Simulation summary

We ran B3LYP-D4/C-PCM on the first transition state in the aqueous oxidation of the Si-Ge bond of Si(GeH3)3-GeH3 (a cluster model of SiGe) by H2O2 (3 further explicit waters, etchant at 1 mol/L, multistep oxidation; at this point: Si-O forms and 2 H transfers) and found that its Si–Ge(leaving group) distance is 2.396 angstrom, its abs(ν_imag) is 425 cm-1, its Si-O distance (forming bond) is 2.029 angstrom and its angle between the forming bond and the leaving-group bond is 90 °. When the product complex of the gas-phase ligand exchange InCp + Al(CH3)3 → In(CH3) + Al(CH3)2Cp (singlet) is calculated with ωB97X-D3(BJ), the distance between the In and C atoms whose bond is broken in the reaction is 3.32 angstrom, the Mayer bond order of the In–C bond broken in the reaction is 0.04, the distance between the Al and C atoms whose bond is broken in the reaction is 2.09 angstrom, the Mayer bond order of the Al–C bond broken in the reaction is 0.77, the In–C distance (bond formed in the reaction) is 2.61 angstrom and the Mayer bond order (MBO) of the In–C bond created during the reaction is 0.32.